Simulation summary

With r2SCAN, we obtain for In2O (P63mc) a volume of 20.1 A^3/atom.
Calculations on Pd2Si3 (P63/mmc, #194) with PET-OMat-S (machine-learned potential) yield a minimum optical phonon frequency ω_min at the Γ point (imaginary modes negative) of 47.27 1/cm.